Computed values

As2CsO8Ta (space group C2/m), ε_biax = -1% in the (010) plane by HSE06 hybrid DFT -> m_e* 1.03 m_e
BiNa2Tl (space group Pmmn) by r2SCAN meta-GGA -> m_e* 0.20 m_e
Mg4Se5Sn (space group R-3m) by HSE06 hybrid DFT -> m_e* 0.27 m_e
CdLi2STe (space group P3m1), ε_biax = +1.5% in the (0001) plane by WC -> m_e* 0.16 m_e
CrO3Si (space group Pmma) by r²SCAN+rVV10 (remark: not the ground state) -> m_e* 0.57 m_e
C3H20N4S10 (space group Fmm2) by rVV10 -> m_e* 1.00 m_e
MgO3Si (space group P2_1/c), ε_biax = +1% in the (100) plane by EV93 -> m_e* 0.45 m_e
Cl3CuK2 (space group I4/mmm) by DFT-LDA -> m_e* 0.43 m_e
Ba2Cl3Br (space group P-3m1) by r2SCAN meta-GGA -> m_e* 0.46 m_e
C2GeSi (space group P3m1), at 4 gigapascals by HSE06 hybrid DFT -> m_e* 0.38 m_e
Li2SeTa2Te3 (space group P3m1), at 2 gigapascals by HSE06 hybrid DFT -> m_e* 0.40 m_e
CH7N7O4 (space group Pc), ε_biax = -3% in the (001) plane by HSE06+D3(BJ) -> m_e* 5.82 m_e